Simulation summary

antipolar orthorhombic Pbca HfO2 with an indium cation fraction of 6.25% and a compensating oxygen-vacancy concentration of 1.56% of O sites, in-plane cell vectors of the polar phase's (001) plane scaled by -2% biaxial strain, own orientation of lowest energy, one special quasi-random Hf30In2O63 cell
functional: DFT-LDA
remark: not checked against measurements
energy relative to the polar Pca21 film: -42.6 meV per formula unit

P21/c monoclinic phase of Hf0.5Zr0.5O2 with Sr dopants at 3.12% of cation sites and charge-neutralizing O vacancies at 1.56% of sites, in-plane cell vectors of the polar phase's (111) plane scaled by +1% biaxial strain, own orientation of lowest energy, one special quasi-random Zr16Hf15SrO63 cell
functional: DFT-LDA
remark: not checked against measurements
energy relative to the polar Pca21 film: 28.6 meV per formula unit

tetragonal (P42/nmc) HfO2 with Y on 6.25% of the cation sites and compensating vacancies on 1.56% of the O sites, clamped to the polar phase's (111) plane at +3% biaxial strain, in its own lowest orientation, one quasi-random Hf30Y2O63 cell
functional: r2SCAN+rVV10
remark: this method missed its lab check; the tetragonal cell is distorted, and is tetragonal only on average
energy relative to the polar Pca21 film: -5.2 meV per formula unit

polar orthorhombic (Pca21) HfO2 with Ti on 12.5% of the cation sites, clamped to the polar phase's (111) plane at 0% biaxial strain, in its own lowest orientation, one quasi-random Hf28Ti4O64 cell
functional: DFT-LDA
remark: not checked against measurements
energy relative to the polar Pca21 film: 0.0 meV per formula unit